First-principles data

- amorphous SiO2 structure of typical density obtained via bond-switching moves, one H2 molecule, energetically preferred site in one glass model, centered 2.81 Å from the nearest atom of the unperturbed network, closest approach H–O at 2.57 Å, guest at rest: r2SCAN+rVV10 (remark: the glass is a bond-switching model) net charge of the molecule from Bader analysis 0.00 e, intramolecular bond length 0.746 Å, max. glass-atom displacement 0.04 Å, strain energy stored in the glass 0.00 eV
- amorphous SiO2 with one OH group per six Si atoms (Si36O75H6 model), one NH3 molecule, energetically preferred site in one glass model, centered 2.52 Å from the nearest atom of the unperturbed network, closest approach N–H at 1.65 Å, guest at rest: r2SCAN+rVV10 (remark: the glass is a bond-switching model) net charge of the molecule from Bader analysis 0.06 e, length of the molecule's longest bond 1.020 Å, max. glass-atom displacement 1.13 Å, strain energy stored in the glass 0.26 eV
- Si4O5N2 in non-crystalline form, one CO molecule, at one cell's bottleneck, in a ring of 7 Si, 1 N and 6 O atoms, centred 2 Å from the nearest atom of the undisturbed glass, closest contact C to N 2.20 Å, at the transition state: r2SCAN+rVV10 (remark: a learned potential made the glass; for the intact gas, which may also react with the glass) net charge of the molecule from Bader analysis -0.13 e, intramolecular bond length 1.148 Å, max. glass-atom displacement 0.48 Å, strain energy stored in the glass 0.79 eV
- amorphous silicon oxyfluoride (SiOF) whose F atomic fraction is 7% (represented by Si36F8O68), one NH3 molecule, energetically preferred site in one glass model, centered 2.38 Å from the nearest atom of the unperturbed network, closest approach N–Si at 2.05 Å, guest at rest: r2SCAN+rVV10 (remark: the glass is a bond-switching model) net charge of the molecule from Bader analysis 0.06 e, length of the molecule's longest bond 1.023 Å, max. glass-atom displacement 0.39 Å, strain energy stored in the glass 1.16 eV
- porous organosilicate glass (SiCOH) with two methyl groups to three Si (modelled as Si27C18O45H54), one HF molecule, at one cell's lowest site, centred 2.54 Å from the nearest atom of the undisturbed glass, closest contact H to O 1.69 Å, at rest: r2SCAN+rVV10 (remark: the glass is a bond-switching model) net charge of the molecule from Bader analysis -0.04 e, intramolecular bond length 0.952 Å, max. glass-atom displacement 1.83 Å, strain energy stored in the glass 0.06 eV
- a-SiCN:H (39 at.% H, Si36N22C28H54), one H2O molecule, at the transition state in the bottleneck of one cell, centered 2.03 Å from the nearest atom of the unperturbed glass, shortest contact H···H 1.46 Å: r2SCAN+rVV10 (remark: the glass is a bond-switching model; for the intact gas, which may also react with the glass) net charge of the molecule from Bader analysis -0.04 e, length of the molecule's longest bond 0.975 Å, max. glass-atom displacement 0.42 Å, strain energy stored in the glass 0.12 eV
- BPSG oxide with atomic ratios B/Si = 3/14 and P/Si = 2/14 (simulation cell Si28B6P4O75), one NO molecule, TS structure at the bottleneck window of one cell, a ring made up of 5 Si, 3 B, 2 P and 10 O, centered 1.93 Å from the nearest atom of the guest-free glass, shortest contact r(N···O) = 2.33 Å: r2SCAN+rVV10 (remark: the glass is a bond-switching model; the search can miss sites where the gas takes an electron or reacts) net charge of the molecule from Bader analysis -0.08 e, spin moment on the molecule normalized to the free-molecule value 0.97, intramolecular bond length 1.174 Å, max. glass-atom displacement 0.76 Å, strain energy stored in the glass 0.57 eV
- H-free amorphous silicon oxycarbide with 9 at.% C (Si42C10O64 model), one HCl molecule, at the TS, bottleneck of one cell, ring = 7 Si + 7 O, d(bottleneck center–nearest atom) = 2.33 Å in the unperturbed host, guest–host d_min = 2.19 Å for H···O: r2SCAN+rVV10 (remark: the glass is a bond-switching model; for the intact gas, which may also react with the glass) net charge of the molecule from Bader analysis 0.02 e, intramolecular bond length 1.279 Å, max. glass-atom displacement 0.36 Å, strain energy stored in the glass 0.53 eV
- amorphous SiBCN containing 8 atomic percent hydrogen (modeled as Si28B24N54C8H10), one NH3 molecule, at the saddle point of the hop through one cell's limiting aperture, centered 1.35 Å from the closest atom of the undeformed glass, nearest contact N–H 1.63 Å: r2SCAN+rVV10 (remark: the glass is a bond-switching model; for the intact gas, which may also react with the glass; the gas only turns or shifts at the saddle; the barrier is only a lower bound for its path; a lower path may be missing) net charge of the molecule from Bader analysis 0.04 e, length of the molecule's longest bond 1.017 Å, max. glass-atom displacement 0.38 Å, strain energy stored in the glass 0.51 eV
- a-Si:H (10% H, H12Si108 cell), one triplet O2 molecule, energetically preferred site in one glass model, centered 2.67 Å from the nearest atom of the unperturbed network, closest approach O–H at 2.56 Å, guest at rest: r2SCAN+rVV10 (remark: a learned potential made the glass; the search can miss sites where the gas takes an electron or reacts; for the intact gas, which may also react with the glass) net charge of the molecule from Bader analysis -0.12 e, spin moment on the molecule normalized to the free-molecule value 0.95, intramolecular bond length 1.234 Å, max. glass-atom displacement 0.05 Å, strain energy stored in the glass 0.00 eV
- sp²-bonded amorphous BN, one N2 molecule, at one cell's bottleneck, in a ring of 9 B and 9 N atoms, centred 2.13 Å from the nearest atom of the undisturbed glass, closest contact N to N 2.48 Å, at the transition state: r2SCAN+rVV10 (remark: the glass is a bond-switching model; for the intact gas, which may also react with the glass) net charge of the molecule from Bader analysis -0.05 e, intramolecular bond length 1.111 Å, max. glass-atom displacement 0.37 Å, strain energy stored in the glass 0.53 eV
- bridged organosilica glass (SiCOH) with 25% CH2 and 75% O bridges (simulated as Si32C16O48H32), one H2O molecule, energetically preferred site in one glass model, centered 2.22 Å from the nearest atom of the unperturbed network, closest approach H–O at 1.92 Å, guest at rest: r2SCAN+rVV10 (remark: the glass is a bond-switching model) net charge of the molecule from Bader analysis -0.01 e, length of the molecule's longest bond 0.973 Å, max. glass-atom displacement 0.11 Å, strain energy stored in the glass 0.04 eV
- Si3N4 in non-crystalline form, one N2 molecule, static structure, most stable location in one simulation box, center-to-nearest-atom distance in undisturbed glass: 2.52 Å, shortest N···N contact: 2.39 Å: r2SCAN+rVV10 (remark: a learned potential made the glass; for the intact gas, which may also react with the glass) net charge of the molecule from Bader analysis -0.18 e, intramolecular bond length 1.119 Å, max. glass-atom displacement 0.13 Å, strain energy stored in the glass 0.19 eV
- non-crystalline SiC hydrogenated to 42 at.% H (cell formula Si40C44H60), one H2 molecule, at one cell's bottleneck, in a ring of 9 Si and 9 C atoms, centred 1.65 Å from the nearest atom of the undisturbed glass, closest contact H to H 1.85 Å, at the transition state: r2SCAN+rVV10 (remark: the glass is a bond-switching model) net charge of the molecule from Bader analysis -0.03 e, intramolecular bond length 0.739 Å, max. glass-atom displacement 0.46 Å, strain energy stored in the glass 0.22 eV
- organosilicate glass (SiCOH) with one methyl group to three Si (modelled as Si30C10O55H30), one HCl molecule, at one cell's lowest site, centred 2.58 Å from the nearest atom of the undisturbed glass, closest contact H to O 1.78 Å, at rest: r2SCAN+rVV10 (remark: the glass is a bond-switching model) net charge of the molecule from Bader analysis -0.02 e, intramolecular bond length 1.304 Å, max. glass-atom displacement 0.18 Å, strain energy stored in the glass 0.04 eV
- a-SiCN:H (21 at.% H, Si46N32C26H28), one NO molecule, energetically preferred site in one glass model, centered 2.41 Å from the nearest atom of the unperturbed network, closest approach O–H at 2.35 Å, guest at rest: r2SCAN+rVV10 (remark: the glass is a bond-switching model; the search can miss sites where the gas takes an electron or reacts; for the intact gas, which may also react with the glass) net charge of the molecule from Bader analysis -0.08 e, spin moment on the molecule normalized to the free-molecule value 0.97, intramolecular bond length 1.171 Å, max. glass-atom displacement 0.09 Å, strain energy stored in the glass 0.02 eV